Crystal & Case & Theory & Remark & A$_{iso}$(115In) of the atom with the highest spin population, q = -1 [MHz] \\
\hline
In on P's site near the interface of Al2O3 on In-terminated InP(001) & 7.8 Å into the InP from interface 2, the lower cation-terminated (001) face of InP against Al2O3, at a site bonded to 4 In & HSE06 & one site in one model; this method missed its lab check & -88.8 \\